Simulation summary

Ti6Si2BC (C2/m), +1% biaxial strain in the (001) plane by DFT (r2SCAN) → distance from silicon to the furthest atom in its first coordination sphere 3.340 Å, strain component in the direction normal to (001) -0.556 %
ZrPdSi (Pnma), at 6 GPa by DFT (r2SCAN) → distance from silicon to the furthest atom in its first coordination sphere 2.804 Å, volume change -3.213 %
orthorhombic ordered Ge₀.₄Si₀.₆ (Imma, No. 74), -2% biaxial strain in the (010) plane by DFT (r2SCAN) → distance from silicon to the furthest atom in its first coordination sphere 2.387 Å, strain component in the direction normal to (010) 0.989 %
orthorhombic inverse perovskite Ca₃SiO (Pnma, No. 62), at 3 GPa by hybrid DFT (HSE06) → distance from silicon to the furthest atom in its first coordination sphere 3.498 Å, volume change -4.242 %